hybrid DFT (HSE06) predicts that a complex of a zirconium substitutional on hafnium and an yttrium substitutional on hafnium (Zr_Hf–Y_Hf) in m-hafnium(IV) oxide (charge 0, spin 1/2, about C1 symmetry, nucleus: Hf with 7 O at 2.04 to 2.21 Å, 2.14 Å from the atom with the most spin) (remark: the isotropic part lacks core polarization) has a hafnium-177 hyperfine interaction tensor eigenvalue closest to zero of -16.7 MHz, a ¹⁷⁷Hf HFC principal value A_ii (second largest in magnitude) of -17.7 MHz and a largest-magnitude principal value of the ¹⁷⁷Hf hyperfine tensor of -19.5 MHz.